DFT results

[MACE-MPA-0 (machine-learned potential)] Sc-Zr compound ScZr₂ in I4/mmm: elastic tensor component C44 = 47.23 GPa, νH = 0.292, longitudinal sound speed in the polycrystalline material = 4.318 km s⁻¹, transverse acoustic velocity vT in polycrystalline form = 2.342 km s⁻¹, ΘD (elastic) = 272.1 K
[r2SCAN+rVV10] TlCdFBr₂ in P2₁/m, (001) biaxial strain, ε = -0.5%: lowest zone-center optical phonon frequency (negative if imaginary) = 36.14 cm-1
[r2SCAN] ordered Ga₀.₂₅Al₀.₇₅N in C2/m: min. N–1NN distance = 2.014 Å, distance from N to its farthest first-shell neighbor = 2.078 Å
[r2SCAN] RuAsTe in P2₁/c: cell length a = 6.395 Å, lattice parameter b = 6.328 Å, length of lattice vector c = 6.439 Å, ρ = 8.432 g/cm3, average nearest-neighbor distance = 2.507 Å, conventional unit-cell parameter β = 113.4 deg [experimental value: density 8.58 g/cm³ (arsenopyrite type, 298 K, X-ray density)]
[r2SCAN] rubidium cadmium bromide (Rb₂CdBr₄) in I4/mmm, lattice fixed to that of Rb₂CrBr₄: lowest zone-center optical phonon frequency (negative if imaginary) = 35.55 cm-1
[r2SCAN] BaRh₂GeAs in I4mm (remark: without LO-TO splitting): highest Γ-point phonon frequency = 260 cm-1
[MACE-MPA-0 (machine-learned potential)] hafnium silicide (HfSi₂) in P6₂22, lattice fixed to that of VSi₂: lowest zone-center optical phonon frequency (negative if imaginary) = 69.77 cm-1
[r2SCAN] RbAgS in P63/mmc: hole eff. mass (directional harmonic avg.) = 0.244 m_e
[r2SCAN] ordered In₀.₈Ga₀.₂P₀.₄Sb₀.₆ in R3m, (0001) biaxial strain, ε = +2%: cell volume per atom = 30.9 Å^3/atom
[PBEsol] CsPbInCl6 in P312, -2.4% uniaxial strain along [11-20] (remark: without LO-TO splitting): highest Γ-point phonon frequency = 256 cm-1
[r2SCAN] magnesium silver chloride (MgAgCl₃) in R3̄, (0001) biaxial strain, ε = +1.5%: strain along the (0001) plane normal = -1.899 %
[HSE06] YbMn2Sb2 in P-3m1: net magnetization = 0.00 μB/atom
[PET-OMAD-S (machine-learned potential)] ordered PbZnS₁.₅Se₀.₅ in R3̄m: bulk modulus K = 69 GPa
[r2SCAN] Fe₂P₂O₇ in C2/m (remark: without LO-TO splitting): highest Γ-point phonon frequency = 1153 cm-1
[PBEsol] Ca-Sc-Au-Ga compound CaScAu₂Ga₂ in P3̄m1: formation energy per atom = -0.78 eV/atom
[r2SCAN] magnesium silver aluminum germanide (Mg₃AgAl₃Ge₂) in P6̄2m: computed band gap Eg = 0.00 eV
[LAK] scandium tantalum oxide (ScTaO₄) in Pnc2: hole eff. mass (directional harmonic avg.) = 2.714 m_e
[AM05] VCrTi₂Ta₂C₆ in C2 (remark: doubtful: it includes the strain energy of another functional's geometry): formation energy per atom = -0.55 eV/atom
[PET-OMAD-S (machine-learned potential)] CaZnGa2 in R-3m: elastic tensor component C44 = 30.45 GPa, νH = 0.249, longitudinal sound speed in the polycrystalline material = 4.191 km s⁻¹, transverse acoustic velocity vT in polycrystalline form = 2.422 km s⁻¹, ΘD (elastic) = 293.1 K
[HSE06+D3(BJ)] Sn₃S₃Se₂Te in P3m1: computed band gap Eg = 0.00 eV
[PBEsol] lanthanum hafnium bismuth oxide (LaHfBiO₆) in P312: conduction-band effective mass = 0.56 m_e
[TASK] Mg2BeZn3Te6 in P3m1: conduction-band effective mass = 0.20 m_e
[r2SCAN] ordered Cs₁.₅Rb₀.₅CuP in Pm, (100) biaxial strain, ε = -1.2%: cell length a = 6.402 Å, lattice parameter b = 6.168 Å, length of lattice vector c = 6.920 Å, ρ = 4.375 g/cm3, average nearest-neighbor distance = 2.893 Å, min. Rb–1NN distance = 3.525 Å
[r2SCAN] ordered Mg₀.₂₅Cd₀.₇₅Te in I4̄2m: formation energy per atom = -0.69 eV/atom
[HSE06] LaLuCo2Si2 in Imma: formation energy per atom = -0.60 eV/atom
[LDA] scandium gallium aluminum nitride (ScGaAlN₃) in I4mm, at p = 7.5 GPa: cell volume per atom = 9.3 Å^3/atom
[LDA] cesium beryllium arsenide (Cs₄BeAs₂) in R3̄m: cell volume per atom = 39.0 Å^3/atom
[optPBE-vdW] CaBeF4 in I41/a, +3.6% shear strain between [110] and [001]: E_strain = 1.994 meV atom⁻¹, stress in shear = 1.574 GPa
[PBEsol] SiO₂ in P2₁/c: lowest zone-center optical phonon frequency (negative if imaginary) = 17.94 cm-1, one-third of the trace of the high-frequency dielectric tensor = 2.275, long-wavelength refractive index n∞ averaged over polarisation directions = 1.508 [experimental value: SiO2 (amorphous): electronic permittivity 2.13; SiO2 (phase not stated): refractive index 1.55 (average index)]
[PET-OMat-S (machine-learned potential)] Pt-Ni-Cu compound PtNiCu₂ in I4/mmm: cell volume per atom = 12.6 Å^3/atom
[r2SCAN] La-Ag-Pt-Zn compound LaAgPt₂Zn₂ in Cccm: cell volume per atom = 18.5 Å^3/atom
[r2SCAN] BaBiAsO₆ in P312, lattice fixed to that of SrBiAsO₆: average nearest-neighbor distance = 1.947 Å, average distance from the Ba site to its 6 nearest neighbors = 2.589 Å